At the r2SCAN+rVV10 level, Hg3SnSe2F6 (P-3m1) shows a magnetic moment of 0.00 μB/atom.

According to HSE06, trigonal CdPbSe2 (P3m1) has a calculated direct band gap of 1.69 eV.

At the r2SCAN+U level, orthorhombic VMnZnO4 (Imma) shows a D_calc of 5.12 g/cm^3.

At the PBE level, orthorhombic MnSc3Si6 (Cmcm) shows an enthalpy of formation of -0.59 eV atom⁻¹.

According to HSE06, orthorhombic lead hydroxide iodide (Pnma) has a calculated band gap of 3.68 eV.

At the r2SCAN level, tetragonal AlMgKH6 (I4/mmm) shows a D_calc of 1.52 g/cm^3 and a cohesive energy of 2.45 eV atom⁻¹.

At the r2SCAN+U level, tetragonal VNbFeO6 (P4_2nm) (element: Li) shows an average voltage V_ave on Li uptake of 2.31 V and a theoretical specific capacity for lithium insertion of 173 mAh/g.

At the r2SCAN level, SrAl2ThO6 (P4/mmm) shows a calculated direct band gap of 4.41 eV.